Calculated properties

compound & symmetry & case & method & remark & computed band gap Eg [eV] \\
\hline
ordered Sc0.625Al0.375N & R-3m, rhombohedral & under uniaxial strain of -4.5% in the [1-100] direction & PBEsol & - & 0.23 \\
AlCoNb2S2 & Pm, monoclinic & under uniaxial strain of -0.5% in the [100] direction & LDA & - & 0.00 \\
NbV3O8 & P2/m & - & PBE & - & 0.00 \\
CuPt-ordered InP0.5As0.5 & R3m, rhombohedral & biaxially strained by -2% in the (0001) plane & PBEsol & doubtful: the gap is so narrow that the bands may be crossed or inverted & 0.07 \\